Simulation summary

AlH₂Cl adsorbate on γ-phase TiAl(110) with Al termination | detailed balance with unit sticking on optB88-vdW//rev-vdW-DF2 (remark: the same calculation in rev-vdW-DF2 missed its lab check on binding energies; a bond is so stretched that an adsorbate may be little more than its pieces) | lg(k_des/s⁻¹) at T = 200 °C -3.9 | lg(k_des/s⁻¹) at T = 300 °C -0.3 | lg(k_des/s⁻¹) at T = 400 °C 2.2
CH₄ adsorbed on the Si-terminated TiSi(210) surface (b < c < a) | detailed balance with unit sticking on rev-vdW-DF2 (remark: this method missed its lab check on binding energies) | lg(k_des/s⁻¹) at T = 200 °C 12.0 | lg(k_des/s⁻¹) at T = 300 °C 12.2 | lg(k_des/s⁻¹) at T = 400 °C 12.4
RhF₆ adsorbed on the Rh (111) facet | detailed balance with unit sticking on r2SCAN+rVV10//rev-vdW-DF2 (remark: the same calculation in rev-vdW-DF2 missed its lab check on binding energies; the energy of spin polarization is rev-vdW-DF2's; the slab's lower magnetic state isn't used) | lg(k_des/s⁻¹) at T = 200 °C -33.8 | lg(k_des/s⁻¹) at T = 300 °C -25.2 | lg(k_des/s⁻¹) at T = 400 °C -19.2
WH2Cp2 adsorbed on W(110) | detailed balance with unit sticking on RPBE//rev-vdW-DF2 (remark: the same calculation in rev-vdW-DF2 missed its lab check on binding energies; some starts fell apart, so it may be short-lived) | lg(k_des/s⁻¹) at T = 200 °C -12.7 | lg(k_des/s⁻¹) at T = 300 °C -7.4 | lg(k_des/s⁻¹) at T = 400 °C -3.7